DFT results

When the (100) face of orthorhombic CdZn₄S₂Se₃ in Imm2 (film thickness 5.9 Å) is calculated with r2SCAN+D3(BJ)-ATM (remark: doubtful: it includes the strain energy of another functional's geometry), the surface energy γ is 0.57 J/m².
We ran DFT-r2SCAN on the (110) face of tetragonal W₅Mo₃ in P4/mmm (film thickness 4.4 Å) and found that its surface energy γ is 3.18 J/m².